formula	symmetry	theory	remark	result
MnSbS2Br	C2/m	PBE	-	maximum local magnetic moment 4.26 μ_B; volume magnetization μ0M 0.00 T; ferromagnetic stabilization energy relative to the lowest competing magnetic order -51 meV per magnetic atom
Mn2Fe2O5	C2/m	r²SCAN	-	maximum local magnetic moment 3.89 μ_B; volume magnetization μ0M 0.00 T; magnitude of the spin polarization at the Fermi level 100 %; ferromagnetic stabilization energy relative to the lowest competing magnetic order -247 meV per magnetic atom
IrCo3O6	R3	r2SCAN+U	-	maximum local magnetic moment 2.45 μ_B; volume magnetization μ0M 0.47 T; magnitude of the spin polarization at the Fermi level 100 %; ferromagnetic stabilization energy relative to the lowest competing magnetic order 6 meV per magnetic atom
Fe3GaGe2	P6/mmm	r²SCAN	-	maximum local magnetic moment 2.25 μ_B; volume magnetization μ0M 0.00 T; magnitude of the spin polarization at the Fermi level 0.0 %; ferromagnetic stabilization energy relative to the lowest competing magnetic order -39 meV per magnetic atom
CuGdLiI5	P-1	r²SCAN	the magnetic order is undecided	maximum local magnetic moment 7.01 μ_B; volume magnetization μ0M 0.27 T; ferromagnetic stabilization energy relative to the lowest competing magnetic order 0.0 meV per magnetic atom
W2Mn3Cl12	C2/m	r2SCAN+U+rVV10	the magnetic order is undecided	maximum local magnetic moment 4.49 μ_B; volume magnetization μ0M 0.41 T; ferromagnetic stabilization energy relative to the lowest competing magnetic order -125.2 meV per magnetic atom
Ag2F5	C2/m	r2SCANh	-	maximum local magnetic moment 0.51 μ_B; volume magnetization μ0M 0.00 T
Co2Ba2O5	Ima2	r2SCAN+U	-	maximum local magnetic moment 2.50 μ_B; volume magnetization μ0M 0.09 T; magnitude of the spin polarization at the Fermi level 58 %; ferromagnetic stabilization energy relative to the lowest competing magnetic order -18 meV per magnetic atom